Formula; Symmetry; System; Theory; Remark; Result
TaCoRh6; P4/mmm; -; DFT-HSE06; -; "average DOS within approximately ±0.2 eV of the Fermi level 0.435 states/eV per atom; spin polarization around the Fermi energy -4.69 %; max. atomic spin moment m_s 2.490 μ_B"
Pb2SiC; R3m; under 1 GPa pressure; GAM; -; average DOS within approximately ±0.2 eV of the Fermi level 0.291 states/eV per atom
Pt3TeSe3S2; Cm; -3% (010) biaxial strain; DFT-r2SCAN; -; average DOS within approximately ±0.2 eV of the Fermi level 0.180 states/eV per atom
rock-salt lanthanum monosulfide; Fm-3m; using the ThS cell parameters; r2SCAN+rVV10; -; average DOS within approximately ±0.2 eV of the Fermi level 0.493 states/eV per atom
Ni5CuAl4; P4/mmm; -; N12; -; average DOS within approximately ±0.2 eV of the Fermi level 0.437 states/eV per atom
Ta3Ti3In2; I4mm; -; DFT-PBEsol; -; "average DOS within approximately ±0.2 eV of the Fermi level 0.792 states/eV per atom; G_VRH 65.84 GPa; polycrystalline Young's modulus (Hill) 170.3 GPa; second-order elastic constant C11 250.0 GPa; second-order elastic constant C12 72.13 GPa; second-order elastic constant C13 104.8 GPa"
HfTiNi2Si2; Amm2; -1.5% (001) biaxial strain; DFT-r2SCAN; -; "average DOS within approximately ±0.2 eV of the Fermi level 0.484 states/eV per atom; E_strain 4.750 meV per atom; average in-plane stress (σ_xx + σ_yy)/2 (tensile > 0) -3.614 GPa"
Zn3SnSe2Te2; P4/mmm; -; DFT-r2SCAN; -; average DOS within approximately ±0.2 eV of the Fermi level 0.222 states/eV per atom
La2NiSnO6; P4/mmm; at 6 GPa; AM05; -; "average DOS within approximately ±0.2 eV of the Fermi level 0.167 states/eV per atom; spin polarization around the Fermi energy 9.91 %; max. atomic spin moment m_s 0.376 μ_B"
Sr6IrO; P-31m; ε_[0001] = +1.6%, uniaxial; vdW-DF2; -; "average DOS within approximately ±0.2 eV of the Fermi level 0.606 states/eV per atom; E_strain 1.859 meV per atom; σ_uniaxial (tensile > 0) 0.876 GPa"
Sc5SeS4; Immm; -; DFT (LDA); -; average DOS within approximately ±0.2 eV of the Fermi level 0.568 states/eV per atom
Rh8Co; I4/mmm; -; DFT-r2SCAN; doubtful: the run may have ended in a false, metastable or unconverged electronic or spin state; average DOS within approximately ±0.2 eV of the Fermi level 1.331 states/eV per atom
NiSi; C2/m; -; DFT-r2SCAN; -; average DOS within approximately ±0.2 eV of the Fermi level 0.302 states/eV per atom
ordered Ni2In0.5Ga2.5; Cm; -; SOGGA; -; average DOS within approximately ±0.2 eV of the Fermi level 0.283 states/eV per atom
TiTaWCo; F-43m; -; DFT (LDA); -; "average DOS within approximately ±0.2 eV of the Fermi level 0.494 states/eV per atom; average band velocity magnitude at E_F 2.986 10⁵ m/s"
Sc2Cr2CSi2; C2/m; under 16 GPa pressure; SCAN+rVV10; -; average DOS within approximately ±0.2 eV of the Fermi level 0.308 states/eV per atom